Computed values

Q: What does DFT-r2SCAN give for Be2SiO4 (P-42m)?
A: The K0 is 170 GPa.
As measured, Be2SiO4 (phenacite, R-3) has a bulk modulus of 212.8 GPa (single crystal, 298 K, adiabatic).

Task: estimate the DFT-r2SCAN result for Cu8Al2Si (copper aluminum silicide) (C2/m).
Answer: cell volume per atom 12.0 Å³/atom

Q: What does DFT-r2SCAN give for BaAuO2 (barium gold oxide) (P4/mmm)?
A: The total magnetic moment per atom is 0.00 μ_B/atom.

Task: estimate the r²SCAN+U result for Cd2Ni3TeO8 (P4332).
Answer: total magnetic moment per atom 0.00 μ_B/atom

Q: What does G₀W₀@r²SCAN, before the exciton give for PdRe2O8 (palladium rhenium oxide) (C222_1)?
A: The theoretical Eg (G0W0, no excitonic correction) is 3.15 eV.

Q: What does DFT-r2SCAN give for Hf2NbAl intermetallic (Cmcm)?
A: The fully quasi-harmonic mean linear thermal expansivity at T = 300 K computed with r2SCAN is 7.9 ×10⁻⁶ K⁻¹, the proportion of the positive part of the thermal expansion coefficient α at 300 K cancelled by phonons with Grüneisen parameter γ < 0, from the r2SCAN functional is 0.00 % and the r2SCAN mismatch in average coefficient of linear thermal expansion over 300–1000 K against a target of 8 × 10⁻⁶/K is 0.2 ×10⁻⁶ K⁻¹.

Task: estimate the r²SCAN+rVV10 result for GeSb2Te4 (R3m).
Answer: K0 33 GPa

Task: estimate the r²SCAN+rVV10 result for the (013) surface of TlHg2Cl5 (P21/m) (remark: perhaps lowered by a distortion).
Answer: E_surf 0.23 J/m^2

Task: estimate the DFT-r2SCAN result for La2BaSe2F4 (110) (I4/mmm).
Answer: E_surf 0.46 J/m^2

Q: What does DFT-r2SCAN give for CsSb2Se4 (C2/m)?
A: The theoretical smallest valence-to-conduction band separation at the same k-point is 0.63 eV and the theoretical Eg^SOC is 0.52 eV.

Task: estimate the DFT-r2SCAN result for orthorhombic perovskite HfSrO3 (Pnma).
Answer: electronic part of the relative permittivity (εel) 4.08, min ω_opt(Γ) 88 cm^-1, highest Γ-point phonon frequency including LO–TO splitting 814 cm^-1 and average frequency ω_avg of the polar lattice vibrations 169 cm^-1

Task: estimate the DFT-r2SCAN result for a (001)-oriented surface of LiGaAs4 (lithium gallium arsenide) (P4_1) (remark: may be polar).
Answer: E_surf 0.56 J/m^2

Task: estimate the r²SCAN+U with independent particles and r²SCAN+U's gap result for AlCr12Rh7O48 (aluminum chromium rhodium oxide) (R3).
Answer: difference in optical absorption threshold between polarizations 0.01 eV, independent-particle electronic dielectric constant 8.72, linear absorption coefficient at a wavelength of 589 nm 31.96 per μm and maximum theoretical power conversion efficiency (PCE) of a solar absorber layer 30 nm thick 20.3 %

Q: What does HSEsol give for Tl4SiS4 (Cc)?
A: The total magnetic moment per atom is 0.00 μ_B/atom.

Task: estimate the DFT-r2SCAN result for NaVWO6 (sodium vanadium tungsten oxide) (Cc).
Answer: enthalpy of formation -2.37 eV per atom

Q: What does Boltzmann equation in r²SCAN+U, with Ra's mass set to 137.3 give for Ra2U2O7 (radium uranium oxide) (Imma) (temperature: 600, mass of: Ra, mass: 137.3)?
A: The mean phonon Γ/ω at 600 K (r2SCAN+U BTE, atomic mass of one species altered) is 7.70 %, the relative coherence contribution to the lattice thermal conductivity at 600 K (BTE, r2SCAN+U, mass of one element modified) is 43.00 %, the relative contribution of four-phonon processes to the scattering of heat-carrying modes at 600 K, from the r²SCAN+U Boltzmann transport equation with the atomic mass of one element modified is 18.0 % and the phonon mean free path at 50% cumulative lattice thermal conductivity at 600 K (BTE, r2SCAN+U, one element's mass changed) is 2.6 nm.

Q: What does HSE06+D3 give for Bi2Se3 (bismuth selenide) (R-3m)?
A: The enthalpy of formation is -0.42 eV per atom.
In the lab, it shows a formation enthalpy of -0.2906 eV/atom (298 K).

Task: estimate the DFT-HSE06 result for Rh3IrO6 (R3).
Answer: theoretical smallest valence-to-conduction band separation at the same k-point 2.30 eV

Q: What does DFT-r2SCAN give for a (210)-oriented surface of Ru2HfSi (ruthenium hafnium silicide) (Fm-3m)?
A: The E_surf is 2.72 J/m^2.

Task: estimate the anisotropic Eliashberg theory in PBEsol result for rock-salt NbC.
Answer: Tc obtained by solving the anisotropic Eliashberg equations 11.7 K
As measured, it has a superconducting temperature of 12 K (cubic, high density pressed powder, heated to 2600 C).

Task: estimate the DFT-r2SCAN result for Mg3Ta4ReAu4 intermetallic (P4/mmm).
Answer: shear modulus 54 GPa and modulus of elasticity in tension 143 GPa

Task: estimate the DFT-r2SCAN result for the (12-1) surface of MgMo2O7 (P21).
Answer: E_surf 0.32 J/m^2

Task: estimate the phonons alone in r²SCAN, at 300 K result for TiZn3Si (titanium zinc silicide) (P4/nmm) (spin-orbit: if heavy).
Answer: intrinsic (phonon-limited) resistivity ρe-ph at T = 300 K (r²SCAN plus SOC correction, if any) 25.75 μΩ cm and electron MFP at 300 K (r²SCAN, incl. SOC correction if any) 7.1 nm

Q: What does a learned potential, quasi-harmonic to first order, on a structure that the potential relaxed and DFT didn't give for TiNi4H (Cmmm)?
A: The MLIP-predicted c-axis CTE at 300 K is 10.2 ×10⁻⁶ K⁻¹.